Computed values

crystal & space group & system & method & remark & result \\
\hline
transfer of one hydrogen atom from Co(CH$_2$CHCH$_2$)(CO)$_3$* to the surface, leaving Co(CH$_2$CHCH)(CO)$_3$*, on CoSi(100) (Co/Si-terminated, 3.8 preadsorbed CO/nm²) & - & A = 1.56 nm² & r2SCAN+rVV10//rev-vdW-DF2 & this method puts whole depositions too far uphill; the slab's lower magnetic state isn't used & reaction energy (each species adsorbed separately) -0.15 eV \\
solid LiMg(hmds)3 & - & molecular crystal, space group P-1, 2 formula units per primitive cell & rev-vdW-DF2 & - & density 1.089 g/cm³ \\
θ-Al$_2$O$_3$ & C2/m, #12 & Mg-Mg pair (MgAl–MgAl), minimum-energy configuration at every charge state & HSE06 & the pair may not be bound; the supercell may bias an open shell's anisotropy; not checked against measurements & transition level above the valence band top at a hydrostatic volume change of -1.5% (0/-1) 0.698 eV; transition level above the valence band top at a hydrostatic volume change of +1.5% (0/-1) 0.716 eV; transition level above the valence band top at -2% biaxial strain in the (001) plane (0/-1) 0.704 eV; transition level above the valence band top at -1% strain under uniaxial stress along [100] (0/-1) 0.704 eV; transition level above the valence band top at +1% strain under uniaxial stress along [100] (0/-1) 0.709 eV \\
the aqueous cleavage of the Ta-O bond of TaO(OH)2-OTaO(OH)2 (a cluster model of Ta2O5) by HF & - & no further explicit waters, etchant at 1 mol/L, a path on which the metal first binds the new group & ωB97M-V/SMD//B3LYP-D4 & this method missed its lab check; the metal has fewer neighbors than in many solids, so may react far more easily than its film; the metal may hold too few waters; ωB97M-V's barriers on metals are below measured ones; forms with a further bridge, which can be much lower, were left out & gas-phase electronic part of the Gibbs energy barrier at 25 °C 71.0 kJ/mol; continuum solvation part of the Gibbs energy barrier at 25 °C -3.3 kJ/mol; zero-point part of the Gibbs energy barrier at 25 °C 2.4 kJ/mol; thermal enthalpy part of the Gibbs energy barrier at 25 °C -3.2 kJ/mol; entropic (-TΔS) part of the Gibbs energy barrier at 25 °C 4.4 kJ/mol \\
formation of solid molybdenum from MoCl5(g) and 5/6 Al(CH3)3(g) with release of 5/6 AlCl3(g) and 5/2 CH3Cl(g) & - & - & optB88-vdW//rev-vdW-DF2 & this method missed its lab check, putting depositions too far uphill & electronic reaction energy -1.17 eV; reaction free energy with each gas at 1 bar (200 °C) -1.84 eV; reaction free energy with each gas at 1 bar (300 °C) -1.98 eV; reaction free energy with each gas at 1 bar (400 °C) -2.12 eV \\
Ni$_2$Si & Pnma, #62 & F randomly substituted for Ni, 6.2 defects per 100 lattice sites, i.e. 9% of the Ni sublattice & PBEsol & many defects may have changed form on relaxing & density of states at the Fermi level 0.40 states/(eV atom) \\
polar orthorhombic (Pca21) Hf0.25Zr0.75O2 with Ga on 12.5% of the cation sites and compensating vacancies on 3.12% of the O sites & - & stress-free, one quasi-random Zr21Hf7Ga4O62 cell, lowest unconstrained path found for polarization reversal in 32 formula units & PBEsol & not checked against measurements; the polar phase is strongly distorted & switching barrier 65.6 meV per formula unit \\
gaseous SiMe2(OH)2 & - & name: dihydroxydimethylsilane & binary-encounter-Bethe (BEB) theory on G0W0 levels//ωB97X-D3(BJ) & not checked against measurements & total electron-impact ionization cross section at 12 eV 0.111 Å²; total electron-impact ionization cross section at 15 eV 1.13 Å²; total electron-impact ionization cross section at 20 eV 4.03 Å²; total electron-impact ionization cross section at 30 eV 8.38 Å²; total electron-impact ionization cross section at 50 eV 12.1 Å²; total electron-impact ionization cross section at 70 eV 13.1 Å² \\
amorphous Ga-Zn mixed oxide with a molar Ga-to-Zn ratio of 5:1 & - & Ga atom (bonded to 4 O and 1 H; to 4 O without the defect; 2.08 Å from the defect) at an O vacancy holding one H (charge -1; as H on metal; the missing O was bonded to 2 Ga and 2 Zn; nearest metals Zn at 1.6 Å, Ga at 1.8 Å, Ga at 2.1 Å, Zn at 2.2 Å and Ga at 3.2 Å) & r²SCAN & not checked against measurements; a learned potential made the glass; metals trap two of the electrons; without the cell's charged background, about 0.2 eV higher per unit of positive charge; with the core hole its sign may differ & initial-state Ga 1s binding-energy shift (relative to its element's mean in the defect-free film) 0.36 eV; initial-state Ga 1s binding-energy shift (relative to the same atom without the defect) 0.05 eV \\
amorphous Ga-Zn oxide (Ga:Zn = 1:5) & - & Ga atom (neighbours O at 1.81, 1.82, 1.86 and 1.87 Å; nearest metal Zn at 2.91 Å), defect-free, quenched sample 6 & HSE06 ΔSCF on r2SCAN geometries & not checked against measurements; a learned potential made the glass & core-level Ga 2p binding-energy shift (relative to its element's mean in the defect-free film) -0.15 eV \\
aqueous [TiCl(OH)(H$_2$O)$_4$]²⁺/⁺ couple & - & - & ωB97M-V/C-PCM//B3LYP-D4 with no outer waters and a literature proton hydration energy & the same calculation in ωB97M-V/SMD missed its lab check & standard reduction potential vs SHE 1.36 V \\
AlAs & F$\bar{4}$3m, #216 & (111)[11$\bar{2}$] shear at a constant hydrostatic pressure of 4 GPa, other stress components relaxed, stress and strain relative to the hydrostatic state & r²SCAN & - & volume change (at 21% shear strain) -1.6 %; volume change (at 24.5% shear strain) -2.2 %; volume change (at 28% shear strain) -2.9 %; volume change (at 31.5% shear strain) -3.7 %; volume change (at 35% shear strain) -4.6 %; volume change (at 38.5% shear strain) -5.6 % \\
AsB & F$\bar{4}$3m, #216 & (111)[11$\bar{2}$] shear at a constant hydrostatic pressure of 4 GPa, other stress components relaxed, stress and strain relative to the hydrostatic state & RPBE & - & true shear stress (at 21% shear strain) 15.8 GPa; true shear stress (at 24.5% shear strain) 16.7 GPa; true shear stress (at 28% shear strain) 17.5 GPa; true shear stress (at 31.5% shear strain) 17.8 GPa; true shear stress (at 35% shear strain) 18.3 GPa; true shear stress (at 38.5% shear strain) 18.4 GPa \\
O_i in a-In-Ga-O (In:Ga = 3:1) & - & at a site where it rests at charge 0 as a peroxide ion, with O bonded to In at 2.16 Å, In at 2.25 Å, In at 2.45 Å, and O bonded to Ga at 2.01 Å, In at 2.10 Å & DD-PBE0 & a learned potential made the glass; not checked against measurements, and a related check on crystals missed; a single hole may be bound too weakly; one site in one model; a lower form of another sort isn't counted & transition level above valence band (-1/-2) 1.24 eV \\
zircon-type O$_4$SiZr & - & Rh incorporated on the Zr sublattice (RhZr), best-case growth conditions for incorporation, μ_Rh = -0.32 eV and μ_Zr = -8.92 eV with the elemental standard states as zero & r2SCAN with HSE06 band edges & an unsure finite-size correction; not checked against measurements & formation energy with Fermi level at valence band top (charge -4) 21.64 eV; formation energy with Fermi level at valence band top (charge -5) 28.20 eV \\
In$_2$O$_3$ (Ia-3) doped on O sites at an atomic ratio Br/(Br + O) = 4.17% (1.9×10²¹ cm⁻³) & - & neutral dopants arranged periodically, fixed undoped r2SCAN cell, without spin-orbit interaction & HSE06 on r2SCAN geometries & this method missed its lab check & rise of the absorption edge (undoped host with as many electrons in rigid bands) 1.735 eV; optical effective mass (undoped host with as many electrons in rigid bands) 0.440 m_e; unscreened plasma energy (undoped host with as many electrons in rigid bands) 2.45 eV \\